Calculated properties

- Mg2Ir2Al (Immm), (100) surface, 5.8 Å film: r2SCAN surface energy 1.96 J/m²
- ordered In₀.₆Al₀.₄P₀.₂As₀.₈ (100) (#44), 4.1 Å thick film: PBEsol surface energy 0.56 J/m²
- CaIrGa3 (I4mm), (100) surface, 4.2 Å film: PBEsol surface energy 1.06 J/m²
- ordered LaNiAs₀.₅P₀.₅ (112̄0) (#187), 8.1 Å thick film: vdW-DF-C09 (remark: doubtful: it includes the strain energy of another functional's geometry) surface energy 1.69 J/m²
- Mg4Pt5Cu (P4/mmm), (101) surface, 11.6 Å film: optB88-vdW (remark: doubtful: it includes the strain energy of another functional's geometry) surface energy 1.96 J/m²
- Zr₃O₂ (101̄1) (#167), 9.2 Å thick film: r2SCAN+D3(BJ) surface energy 2.11 J/m²
- Rb2LiCoCl6 (P-3m1), (11-20) surface, 13.7 Å film: HSE06 surface energy 0.17 J/m²
- L12 Pd₃Sn (311), 7.2 Å thick film: PBEsol surface energy 1.69 J/m²
- CoPS (P21/c), (010) surface, 13.4 Å film: PBEsol surface energy 1.72 J/m²
- AgCd₂AlS₄ (100) (#121), 5.7 Å thick film: HSE06 surface energy 0.64 J/m²
- Hf2Te3 (R-3), (11-20) surface, 10.3 Å film: MS-PBEl (remark: doubtful: it includes the strain energy of another functional's geometry) surface energy 0.49 J/m²
- Mg₃Y₂ (110) (#123), 7.9 Å thick film: HSEsol (remark: doubtful: it includes the strain energy of another functional's geometry) surface energy 0.99 J/m²
- Ti₆Co₅Cu (001) (#71), 18.8 Å thick film: MACE-MPA-0 (machine-learned potential) surface energy 1.89 J/m²
- Ca₂Rh₆B (111) (#225), 14.0 Å thick film: HSE06 (remark: doubtful: it includes the strain energy of another functional's geometry) surface energy 1.55 J/m²
- CsK2OsO4 (I-4m2), (100) surface, 16.0 Å film: r2SCAN surface energy 0.36 J/m²
- CsBrF₆ (112̄0) (#166), 14.4 Å thick film: PBEsol surface energy 0.08 J/m²